Simulation summary

Within r²SCAN, monoclinic Ir2Pt2GeSi3 (space group #6) (under uniaxial strain of +3% in the [100] direction) is found to have a lattice parameter along the a axis of 5.646 Å, a lattice constant b of 3.552 Å, a lattice constant c of 6.064 Å, a ρ_calc of 12.72 g cm⁻³, an average nearest-neighbour interatomic distance of 2.414 Å and a smallest first-neighbour distance of iridium of 2.387 Å.

Within PBEsol, orthorhombic Fe-Pt-Ni compound FePtNi2 (space group #51) (under uniaxial strain of +2.4% in the [100] direction, other dimensions fixed) is found to have an average nearest-neighbour interatomic distance of 2.472 Å, a smallest first-neighbour distance of iron of 2.395 Å and a distance from Fe to its farthest first-shell neighbor of 2.763 Å.